- SnH6C2P2O6 in R-3: r²SCAN+rVV10 shear modulus 14 GPa, Young's modulus 33 GPa
- Ca4TiN4 in P-1: r²SCAN shear modulus 48 GPa, Young's modulus 125 GPa